DFT results

SevenNet-0 (machine-learned potential) predicts that NiPdSi₂ [P2₁/m, No. 11] has a lowest optical phonon at the zone centre (negative if imaginary) of 91.73 cm⁻¹.
SCAN predicts that L10 GaTi [P4/mmm, No. 123] ((001) biaxial strain, ε = +2.4%) has a lowest optical phonon at the zone centre (negative if imaginary) of 227.6 cm⁻¹.
PET-OMat-S (machine-learned potential) gives Co₇Ta₃W₃ [R3m, No. 160] a lowest optical phonon at the zone centre (negative if imaginary) of 66.39 cm⁻¹.
MACE-MPA-0 (machine-learned potential) predicts that Ti2CSi [Pmm2] has a lowest optical phonon at the zone centre (negative if imaginary) of 87.70 cm⁻¹.
PET-OMAD-S (machine-learned potential) predicts that BiIn [Pmmn, No. 59] ((001) biaxial strain, ε = -2%) has a lowest optical phonon at the zone centre (negative if imaginary) of 16.39 cm⁻¹.
SevenNet-0 (machine-learned potential) gives Ce₂InO₆Ru [P4/mmm, No. 123] a lowest optical phonon at the zone centre (negative if imaginary) of -264.4 cm⁻¹.
SevenNet-l3i5 (machine-learned potential) predicts that ordered Ni₂Sn₀.₅Si₀.₅ [P6̄m2, No. 187] has a lowest optical phonon at the zone centre (negative if imaginary) of -70.79 cm⁻¹.
PBEsol+D3 predicts that a 2D sheet of GaSe (+1.5% in-plane biaxial strain) has a lowest optical phonon at the zone centre (negative if imaginary) of 54.61 cm⁻¹.
GGA-PBEsol predicts that zinc-blende InP (+2% uniaxial deformation along [111], cell otherwise fixed) has a lowest optical phonon at the zone centre (negative if imaginary) of 284.5 cm⁻¹.
GGA-PBE gives Al₂Ga₃InN₆ [P4̄m2, No. 115] ((001) biaxial strain, ε = +1.5%) a lowest optical phonon at the zone centre (negative if imaginary) of 94.34 cm⁻¹ and a mean electronic relative permittivity of 6.100.
PET-OMat-S+D3(BJ) (machine-learned potential) gives B20 CoSi ((001) biaxial strain, ε = -3%) a lowest optical phonon at the zone centre (negative if imaginary) of 203.7 cm⁻¹.
Tersoff (force field) gives zinc-blende Si₀.₅Ge₀.₅ ((110) biaxial strain, ε = -1.6%) a lowest optical phonon at the zone centre (negative if imaginary) of 451.6 cm⁻¹.
SevenNet-l3i5 (machine-learned potential) predicts that Ca₂In₂O₅ [C2/c, No. 15] has a lowest optical phonon at the zone centre (negative if imaginary) of -177.3 cm⁻¹.
MACE-MPA-0 (machine-learned potential) gives wurtzite InN a lowest optical phonon at the zone centre (negative if imaginary) of 91.06 cm⁻¹.
MACE-MPA-0 (machine-learned potential) predicts that MgN₂RbSc [P4̄m2, No. 115] has a lowest optical phonon at the zone centre (negative if imaginary) of 20.06 cm⁻¹.
SevenNet-0 (machine-learned potential) gives CuAu-ordered GaP₀.₅As₀.₅ (-3% biaxial (001) strain at constant perpendicular cell length) a lowest optical phonon at the zone centre (negative if imaginary) of 96.48 cm⁻¹.
PET-OMat-S (machine-learned potential) gives Y2AuAgSb4 [P-4m2] a lowest optical phonon at the zone centre (negative if imaginary) of 43.64 cm⁻¹.
r2SCAN meta-GGA predicts that PdPtSi [F4̄3m, No. 216] has a lowest optical phonon at the zone centre (negative if imaginary) of 178.8 cm⁻¹.
GGA-PBEsol predicts that C₂MoTa [P3̄m1, No. 164] has a lowest optical phonon at the zone centre (negative if imaginary) of 144.8 cm⁻¹.
r2SCAN meta-GGA predicts that tetragonal PbTiO3 [P4mm] (+1.6% uniaxial strain along [110], other dimensions held) has a lowest optical phonon at the zone centre (negative if imaginary) of 90.95 cm⁻¹.
MACE-MPA-0 (machine-learned potential) gives HMoTi [Cm, No. 8] a lowest optical phonon at the zone centre (negative if imaginary) of 147.5 cm⁻¹.
PET-MAD-S 1.6 (machine-learned potential) gives ordered ZnS₀.₂₅Se₀.₃₇₅Te₀.₃₇₅ [Pm, No. 6] a lowest optical phonon at the zone centre (negative if imaginary) of 39.64 cm⁻¹.
MACE-MPA-0 (machine-learned potential) gives Cu₂HfMgSe₄ [P3̄m1, No. 164] a lowest optical phonon at the zone centre (negative if imaginary) of 12.10 cm⁻¹.
PET-OMAD-S (machine-learned potential) predicts that ZnHgSTe [R3m] has a lowest optical phonon at the zone centre (negative if imaginary) of 29.84 cm⁻¹.